Within r2SCAN meta-GGA, YV6Sn6 intermetallic (P6/mmm) is found to have a density of 7.67 g/cm³, an energy above competing phases of 8 meV/atom, a cohesive energy of 4.24 eV/atom and a states at Fermi level of 0.31 per eV per atom.

SrLaZnRuO6 (Pc) was studied in r2SCAN meta-GGA, where its density equals 6.56 g/cm³, its energy above competing phases equals -12 meV/atom and its cohesive energy equals 5.43 eV/atom.

Within r2SCAN+rVV10, cesium bismuth oxide (CsBiO2) (C2/c) is found to have a density of 6.63 g/cm³, an energy above competing phases of -12 meV/atom and a cohesive energy of 3.76 eV/atom.

magnesium cadmium zinc telluride (MgCd2ZnTe4) (I-4) was studied in r2SCAN+rVV10, where its density equals 5.26 g/cm³, its energy above competing phases equals 8 meV/atom and its cohesive energy equals 2.66 eV/atom.

calcium bismuth oxide (Ca4Bi2O) (I4/mmm) was studied in r2SCAN+rVV10, where its density equals 5.40 g/cm³ and its cohesive energy equals 4.16 eV/atom.

Within r2SCAN+rVV10, barium bismuth oxide (Ba5Bi2O2) (P4/mmm) is found to have a density of 6.19 g/cm³, an energy above competing phases of 42 meV/atom and a cohesive energy of 4.37 eV/atom.

β-HgS (F-43m) was studied in r2SCAN+rVV10, where its density equals 7.54 g/cm³, its cohesive energy equals 2.11 eV/atom and its states at Fermi level equals 0.004 per eV per atom. Experiment gives HgS (F-43m) a density of 7.7 g/cm³ (zincblende, 300 K) and a cohesive energy of 95 kcal/mol (four-coordinate structure).

Cs3OBr (Pm-3m) was studied in r2SCAN meta-GGA, where its density equals 4.26 g/cm³, its energy above competing phases equals 73 meV/atom and its cohesive energy equals 2.69 eV/atom.

Within r2SCAN meta-GGA, Ba2Pb intermetallic (Pnma) is found to have a density of 5.88 g/cm³, an energy above competing phases of -90 meV/atom and a cohesive energy of 3.04 eV/atom.

α-CdSO4 (Pmn21) was studied in r2SCAN meta-GGA, where its density equals 4.71 g/cm³, its energy above competing phases equals -92 meV/atom and its cohesive energy equals 4.10 eV/atom. Measurements on CdSO4 (Pmn21) find a density of 4.691 g/cm³ (given as specific gravity).

Th3P4-type La3Te4 was studied in r2SCAN meta-GGA, where its density equals 6.72 g/cm³, its energy above competing phases equals 16 meV/atom, its cohesive energy equals 4.84 eV/atom and its states at Fermi level equals 0.93 per eV per atom.

Within r2SCAN meta-GGA, zirconium titanium lead nitride (Zr3TiPb2N2) (P3m1) is found to have a density of 9.18 g/cm³, an energy above competing phases of 76 meV/atom, a cohesive energy of 5.70 eV/atom and a states at Fermi level of 0.47 per eV per atom.